DFT results

Ba2PbSnO6 in I4/m, tetragonal, pressure: 6 GPa by AM05 → mean electron mass 0.30 m_e